crystal	system	method	effective coordination number of Ge	mean bond length of Ge [Å]	effective coordination number of Hf	mean bond length of Hf [Å]	effective coordination number of Zr	mean bond length of Zr [Å]
polar orthorhombic Hf$_{0.5}$Zr$_{0.5}$O$_2$ (space group 29) with a cation-site Ge fraction of 6.25%	(111) film, -2% biaxial strain, one Hf$_{15}$Zr$_{15}$Ge$_2$O$_{64}$ SQS	r²SCAN+rVV10	5.4	1.901	6.5	2.108	6.6	2.124